Calculated properties

compound & space group & system & functional & remark & work function [eV] \\
\hline
Ni2GaAl2 & P3m1 & (11-20) surface, 6.0 Å film & PBEsol & - & 4.7 \\
orthorhombic silver(II) fluoride & - & two-dimensional crystal, layer count 2 & PBE+D3 & - & 7.2 \\
B8 aluminum arsenide & - & (11-20) surface plane, slab thickness = 7.5 Å & PBEsol & - & 5.4 \\
Sb$_2$SeTe$_2$ & - & P incorporated on the Te sublattice (3-fold site) in a sheet, substituted fraction x = 1/14 & PBE & doubtful & 4.8 \\
WGeSi & Cmcm & (001) surface, 7.0 Å film & r2SCAN & - & 4.4 \\
Li2AgAl & F-43m & (110) surface, 6.6 Å film & PBE & - & 3.7 \\
PdTa$_2$S$_2$Se$_4$ & C2/m, no. 12 & two-dimensional crystal, 1-layer-thick film & PBE+D3(BJ) & - & 5.3 \\
MgHg2 & I4/mmm & (100) surface, 3.9 Å film & PBEsol & - & 3.9 \\
orthorhombic Cu2GeSe3 & Imm2 & (100) surface, 8.0 Å film & r2SCAN & - & 5.2 \\
TiPtSi$_2$ & - & (010) thin film, slab thickness of about 13 Å, indexed in the ordered cell, Pt atoms nearest the surface replaced with Ni & LDA & - & 4.9 \\
ScGaN2 & R-3m & (10-10) surface, 4.5 Å film & optB88-vdW & - & 3.4 \\
hafnium ditelluride & P-3m1, no. 164 & two-dimensional crystal, 1-layer-thick film & PBEsol & - & 4.8 \\